Simulation summary

Task: estimate the PET-OMat-S (machine-learned potential) result for CsLuTe2 in P63/mmc.
Answer: E_f -1.34 eV/atom

Q: What does DFT (r2SCAN) give for Mg8Pd2Sn3 in Cmmm?
A: The E_f is -0.28 eV/atom.

Task: estimate the hybrid DFT (HSE06) result for Ti2CoNiGe2 in Pmc21.
Answer: E_f -0.58 eV/atom

Task: estimate the DFT (r2SCAN) result for Ti6CuRhPt4 in I4/mmm.
Answer: E_f -0.78 eV/atom

Task: estimate the DFT (r2SCAN) result for MgNi2Al in Fm-3m.
Answer: E_f -0.40 eV/atom

Q: What does MACE-MPA-0 (machine-learned potential) give for Y4Ga2SnGe3 in Cm?
A: The E_f is -0.70 eV/atom.

Q: What does DFT (r2SCAN) give for Cd5ZnS5Te in Cm?
A: The E_f is -0.78 eV/atom.

Task: estimate the WC result for SrPbTa2O7 in C2 (remark: doubtful: it includes the strain energy of another functional's geometry).
Answer: E_f -2.69 eV/atom

Task: estimate the r2SCAN-L result for ZrVMoGa4 in I-4m2.
Answer: E_f -0.35 eV/atom

Q: What does rev-vdW-DF2 give for Sn4Ge10SiC in P1 (remark: doubtful: it includes the strain energy of another functional's geometry)?
A: The E_f is 0.18 eV/atom.

Task: estimate the hybrid DFT (HSE06) result for LaNi2Ga in R-3m (remark: doubtful: it includes the strain energy of another functional's geometry).
Answer: E_f -0.54 eV/atom

Q: What does SevenNet-l3i5 (machine-learned potential) give for YPd7Si2 in I4/mmm?
A: The E_f is -0.77 eV/atom.